Calculated properties

[r2SCAN with HSE06 band edges] strontium zirconium oxide Sr2Zr7O16 (R-3), Sr_i, at the defect's most favorable μ limit: midgap formation energy = 3.41 eV
[r²SCAN] Ca2Ta2O7 (Fd-3m), (110) surface, ending in half a plane of O over half a plane of CaTa, half a plane of O and CaTaO3: occupied surface-state level above the bulk VBM = 0.47 eV, scalar surface stress ½ Tr f (positive if tensile) = 0.7 N/m
[HSE06] chalcopyrite MgGeSb2(101), top layer a half-occupied layer of Sb, then Mg, from the bulk band edges: CBM depth below vacuum = 3.5 eV
[r2SCAN with HSE06 band edges] La2Cu2O2TeS (P4mm), Mn on Cu's site: trap level E_t − E_v (+/0) = 1.59 eV, trap depth E_c − E_t (+/0) = 0.72 eV, trap level E_t − E_v (0/-) = 1.99 eV, trap depth E_c − E_t (0/-) = 0.31 eV
[HSE06] Ba2GeTe2S2(10-4) (P2_1/m), top layer Ba0.5Te0.5 (out of Ba2GeTe2S2), then a half-occupied layer of Ba2GeTe2S2, Ba1.5GeTe1.5S2 (out of Ba2GeTe2S2) and Ba2GeTe2S2, from the bulk band edges: ionisation energy = 3.7 eV
[r²SCAN] YIn(BO3)2(0001) (R-3), top layer a half-occupied layer of In, then BO3, from the bulk band edges: CBM depth below vacuum = 1.9 eV
[r2SCAN+rVV10] ordered Mg0.5Cd0.5Te(010) (Pmn2_1), top layer CdTe, then CdTe and, on the other side, top layer MgTe, then MgTe: average surface energy of the two slab faces = 0.38 J/m^2, occupied surface-state level above the bulk VBM = 0.12 eV, half the trace of the mean surface stress tensor (tensile positive) = 0.2 N/m
[r2SCAN with HSE06 band edges] Sr3WO6 (P21/c), Ho on Sr's site, site 2a at 0 0 0 (remark: further charges may be stable): ZPL (h⁺ capture at q = 0) = 3.83 eV, relaxation energy for hole capture in charge state 0 = 0.89 eV, average phonon energy for hole capture in charge state 0 = 78 meV, lower limit on the Huang–Rhys factor for hole capture by a center of charge 0 = 11.5, classical nonradiative hole-trapping barrier (defect charge 0 before capture) = 2.42 eV, luminescence band maximum for radiative capture of a hole by the defect with charge 0 = 2.94 eV
[r2SCAN with HSE06 band edges] ordered Mg0.5Zn0.5O (P3m1), Al_Mg, at the defect's most favorable μ limit: formation energy at the VBM for charge state +1 = -2.70 eV, formation energy at the VBM for charge state 0 = 0.76 eV
[r²SCAN] barium lanthanum tantalum oxide Ba2LaTaO6 (P2_1/c), (010) surface, top layer O, then O and Ba2LaTaO2: occupied surface-state level above the bulk VBM = 0.20 eV, scalar surface stress ½ Tr f (positive if tensile) = 1.2 N/m
[r2SCAN+rVV10] yttrium carbide Y3C (Immm), (013) surface, top layer a half-occupied layer of Y, then a half-occupied layer of Y, a half-occupied layer of C, a half-occupied layer of Y, a half-occupied layer of Y and Y: surface energy σ = 1.2 J/m^2
[r²SCAN] yttrium iron cobalt boride YFeCo3B (P6/mmm), (0001) surface, top layer 3 Co, then YB2: work function φ = 4.7 eV